crystal, symmetry, case, method, remark, result
Ag1 Al2 C2 Cl8 Cu1 O2, P1, under uniaxial strain of +0.75% in the [010] direction, rVV10, without LO-TO splitting, highest optical phonon frequency at Γ 2111 cm^-1
Ge2 Sb2 Sn1 Te6, R3m, -, LDA, -, calculated band-gap energy 0.00 eV